r2SCAN gives AlGeP [P3m1] a volume per atom of 21.3 Å³ per atom.
r2SCAN predicts that As1 Fe1 O6 Sr2 [I4/m] (magnetic moments reversed on every other (001) plane) has a max. atomic spin moment m_s of 4.022 μ_B and a median energy of optical transitions of 6.672 eV.
PET-OMAD-S (machine-learned potential) gives Ge2 Mo3 Si4 [C2] a volume per atom of 13.7 Å³ per atom.
MS2 gives Ir3 Ru1 [Pm3̄m] a volume per atom of 13.8 Å³ per atom.
PBEsol gives Ca1 Fe1 P2 Ru1 [I4̄m2] a DOS within ~0.2 eV of E_F of 0.376 states/eV per atom, a Voigt–Reuss–Hill shear modulus of 90.92 GPa, a VRH-averaged elastic modulus E of 217.3 GPa, an elastic modulus C11 of 295.3 GPa, an elastic modulus C12 of 106.2 GPa and an elastic modulus C13 of 57.74 GPa.
MACE-MPA-0 (machine-learned potential) predicts that CoNi4Al5 [P3m1] (-3.6% biaxial strain in the (0001) plane) has a volume per atom of 12.2 Å³ per atom.
sX-LDA predicts that Co1 In1 Mn2 N1 [P4/mmm] (ε_biax = +2% in the (001) plane) has a max. atomic spin moment m_s of 4.210 μ_B.
WC predicts that AgCu3 [C2/m] (+2.4% biaxial strain in the (001) plane) has a DOS within ~0.2 eV of E_F of 0.314 states/eV per atom and an avg. Fermi velocity v_F of 9.766 10⁵ m/s.
M06-2X predicts that Cs2 S2 Se1 [Cmc2₁] (-3% strain along [001], no Poisson relaxation) has a calculated band gap of 4.45 eV.
MACE-MPA-0 (machine-learned potential) gives Ag1 Al8 Ni1 Pt2 [P2/m] a bulk modulus K of 119 GPa.
TASK predicts that Cd1 Se2 Te1 Zn2 [P3m1] (fixed MgZn₂Se₂Te cell) has a calculated band gap of 1.19 eV.
PET-MAD-S 1.6+D3(BJ) (machine-learned potential) gives Ga4 In1 P4 Sb1 [Imm2] (ε_biax = -1% in the (001) plane) a volume per atom of 22.1 Å³ per atom.
rVV10 predicts that Mo3 S7 Se1 V1 [P3m1] (fixed NbMo₃S₇Se cell) has a bulk modulus K of 47 GPa.
vdW-DF3-opt2 gives C1 Cr2 La2 Si2 [I4/mmm] (under 6 GPa) a volume per atom of 16.7 Å³ per atom.
HSE06 predicts that Au1 H6 Li1 Rb2 [I4/mmm] (+1% strain along [100], no Poisson relaxation) (remark: doubtful: two programs disagree under PBEsol) has an effective mass of electrons of 0.90 m_e.
PBEsol gives Fe1 Zn5 Zr6 [Immm] a formation energy of -0.27 eV atom⁻¹.
SevenNet-0 (machine-learned potential) predicts that Pd2 Pt1 Yb1 [P4/mmm] has a bulk modulus K of 128 GPa.
HSE06 gives MnPtCu2 [P4/mmm] (at 5 GPa) a calculated band gap of 0.00 eV.
v2-sregTM predicts that Al1 Sr2 Zn3 [P6̄m2] (ε_biax = +2% in the (112̄0) plane) has a DOS within ~0.2 eV of E_F of 0.657 states/eV per atom.
LDA predicts that Hf1 Se6 Sn2 [R3̄] (ε_biax = +1% in the (0001) plane) has a DOS within ~0.2 eV of E_F of 0.158 states/eV per atom.
PBEsol predicts that Co1 Ge1 Si1 [P6₃/mmc] has a DOS within ~0.2 eV of E_F of 0.589 states/eV per atom.
r2SCAN predicts that hematite (Fe₂O₃) (under 10 GPa) (remark: doubtful: the run may have ended in a false, metastable or unconverged electronic or spin state) has a magnetic moment of 0.40 μB per atom. When Fe2O3 (α (hematite), R-3c) at ambient pressure is measured, the saturation moment per atom is 0.002 μB (in a saturating field, along perpendicular to [111], weak ferromagnetic moment of canted antiferromagnet).
PBEsol predicts that Al2 Cu4 In1 S4 Sc1 Se4 [C2] (under biaxial strain of +2% in the (100) plane, other dimensions fixed) has a calculated minimum vertical band gap of 0.763 eV.
optB88-vdW predicts that Bi2 Ca1 Hg2 Na2 [R3̄m] has a DOS within ~0.2 eV of E_F of 0.359 states/eV per atom.
PBEsol predicts that Ag2 Au1 Ba3 Mg6 Pt3 [Fmm2] (ε_biax = +1.5% in the (010) plane) (remark: doubtful: the average over energy may be far from the value at the Fermi level itself, and can even change the other way) has a DOS within ~0.4 eV of E_F of 0.434 states/eV per atom.
SCAN predicts that Ru2 Si3 [P3̄m1] (remark: doubtful: it includes the strain energy of another functional's geometry) has a formation energy of -0.42 eV atom⁻¹.
WC gives Ag1 Cu1 Hg1 Pb1 S4 [I4̄] (remark: doubtful: it includes the strain energy of another functional's geometry) a formation energy of -0.19 eV atom⁻¹.
HSE06 gives NaInAs [C2/m] (+1% biaxial strain in the (001) plane) a DOS within ~0.2 eV of E_F of 0.021 states/eV per atom.
vdW-DF3-opt1 gives Hf1 Mo2 Nb1 S8 [P6̄m2] a DOS within ~0.4 eV of E_F of 0.291 states/eV per atom.
HSE06 predicts that Ag8 Ta1 Zr1 [C2/m] has a volume per atom of 17.9 Å³ per atom.
HSE06 gives As2 Cd1 Cs4 [R3̄m] an elastic modulus C13 of 5.71 GPa, an elastic modulus C33 of 27.95 GPa, an elastic modulus C44 of 3.56 GPa, a Poisson's ratio (Hill) of 0.306, an aggregate compressional wave velocity V_P of 2.220 km s⁻¹ and a polycrystalline shear wave velocity of 1.174 km s⁻¹.
r2SCAN predicts that Ag6InGe [Fmmm] has a density ρ of 9.601 g/cm^3, a mean nearest-neighbor separation of 2.872 angstrom, a unit-cell edge length a of 5.995 angstrom, a unit-cell edge length b of 8.284 angstrom, a cell parameter along the c axis of 11.63 angstrom and an average distance from the Ag site to its 10 nearest neighbors of 2.931 angstrom.